r2SCAN+rVV10 run on CuBa3 (space group Cmcm) finished: V_zz(Cu) = 3.74 ×10²¹ V/m², electric field gradient asymmetry η at the copper nucleus = 0.87, absolute value of eQV_zz/h at the copper nucleus = 19.9 MHz, highest pure quadrupole resonance frequency of copper = 11.1 MHz
r2SCAN+rVV10 run on Na3SiTe3 (space group P2_1/c) finished: calculated direct band gap with SOC = 2.28 eV